Simulation summary

Al(CH$_{3}$)$_{3}$ adsorbed on the CH$_{3}$-precovered Al-terminated Al$_{3}$Ti(110) surface (8.6 CH$_{3}$/nm²), 1.4 nm² cell by rev-vdW-DF2 (remark: this method missed its lab check on clean surfaces; the surface itself rearranges; the layer rearranges into a lower form than its reference; an adsorbed state may be short-lived; it may split as it lands; the layer has a lower arrangement that the search missed; the layer is metastable) => adsorbate binding energy (negative = attractive) -0.46 eV
IrF$_{6}$/IrAl(110) adsorption system (Al/Ir-terminated, 3.9 Al/nm² preadsorbed), 1.02 nm² cell by r2SCAN+rVV10//rev-vdW-DF2 (remark: the same calculation in rev-vdW-DF2 missed its lab check on clean surfaces; an adsorbed state may be short-lived; it may split as it lands) => adsorbate binding energy (negative = attractive) -8.40 eV
NH$_{3}$ adsorbed on Ru(0001) with an O precoverage of 13.8 nm⁻², 1.02 nm² cell by r2SCAN+rVV10//rev-vdW-DF2 (remark: the same calculation in rev-vdW-DF2 missed its lab check on clean surfaces) => adsorbate binding energy (negative = attractive) -0.89 eV, adsorption energy relative to that on the clean surface (positive = destabilized) 0.41 eV
SiMe3Cl adsorbed on InP(100)-(2×2), ending in P dimers with one H each, coverage 0.72 per nm², intact by HSE06-D3//r2SCAN+rVV10 (remark: not checked against measurements) => electronic adsorption energy ΔE$_{ads}$, exothermic negative -0.71 eV